Simulation summary

As2Te6Cl4 in C2, #5; r2SCAN+D4; density: 4.16 g/cm³; energy above competing phases: 54 meV/atom
BaFeBO4 in P63; r2SCAN+U; density: 4.74 g/cm³; energy above competing phases: 58 meV/atom
VMn4P4 in I4/m, #87; DFT-PBEsol; density: 5.93 g/cm³; states at Fermi level: 0.61 per eV per atom
LaNiP in P63/mmc, #194; DFT-r2SCAN; density: 6.61 g/cm³; energy above competing phases: -62 meV/atom; cohesive energy: 5.27 eV/atom; states at Fermi level: 0.37 per eV per atom
Zr3S4 in Pm-3m; r2SCAN+rVV10; density: 4.86 g/cm³; energy above competing phases: 146 meV/atom; cohesive energy: 6.07 eV/atom; states at Fermi level: 0.52 per eV per atom
thallium monobromide (TlBr) in I41md, #109; vdW-DF-cx; density: 6.75 g/cm³; energy above competing phases: 46 meV/atom; vs expt.: TlBr (CsCl type, Pm-3m): density = 7.56 g/cm³
Ba3TaVO8 in R3m, #160; DFT-r2SCAN; density: 5.89 g/cm³; energy above competing phases: 37 meV/atom; cohesive energy: 6.35 eV/atom
IrSeI in P3m1, #156; r2SCAN+rVV10; density: 9.05 g/cm³; cohesive energy: 4.10 eV/atom
actinium oxide iodide (AcOI) in P4/nmm, #129; DFT-PBE; density: 6.43 g/cm³; energy above competing phases: -228 meV/atom; cohesive energy: 5.48 eV/atom
PbB2O3F2 in Pmn21, #31; r2SCAN+rVV10; density: 6.54 g/cm³; cohesive energy: 5.85 eV/atom
Co7Ni in P-6m2; DFT-r2SCAN; density: 9.20 g/cm³; energy above competing phases: 20 meV/atom; cohesive energy: 4.71 eV/atom; states at Fermi level: 0.75 per eV per atom
Mg2CrRuO6 in P-31c; r2SCAN+rVV10; density: 4.89 g/cm³; energy above competing phases: 54 meV/atom; cohesive energy: 5.33 eV/atom